Simulation summary

At the PBEsol level, Hf2MnCo3 in R-3m shows a density of states N(E) averaged over approximately EF ± 0.4 eV of 1.121 states/eV per atom, a spin polarization near the Fermi level of 1.83 % and a largest on-site spin moment of 1.855 μ_B. According to HSE06, Mg₃PdCu(100) in Cmcm (6.7 Å thick) has a vacuum work function of 3.88 eV. At the HSE06 level, Al replacing Sn in Ti₂NbSn in Fm3̄m (substitution level 1/8) shows a substitution energy E_sub of 0.20 eV. According to HSE06, Ti₅Au₂Al(100) in I4/mmm (10.0 Å thick) has a density of states N(E) averaged over approximately EF ± 0.2 eV of 0.604 states/eV per atom.